First-principles data

Compound & Symmetry & Method & Result \\
\hline
La2MgPt3Al4 & P-4m2 & r2SCAN & interband part of Im ε(ω) at a photon energy of 3 eV 7.1; interband part of Im ε(ω) at a photon energy of 5 eV 8.8 \\
monoclinic Cl₆Cu₂HgK₂ & C2/m, monoclinic & r²SCAN+rVV10 shifted to the HSE06 gap & refractive index at 589 nm at 12° to the c axis 2.13; refractive index at 589 nm in a direction 18° from the a axis 2.35; index of refraction for b-polarized light (589 nm) 2.43 \\
UOI3 & C2/m & r²SCAN+rVV10 & average volume of uranium atoms by Bader partitioning 18.1 Å³; average volume of oxygen atoms by Bader partitioning 12.6 Å³; average volume of iodine atoms by Bader partitioning 46.2 Å³ \\
monoclinic Cu₃La₂Ni₂ & C2/m, monoclinic & r2SCAN & bulk resistivity times mean free path along the axis where the product is largest 45.7 ×10⁻¹⁶ Ω m² \\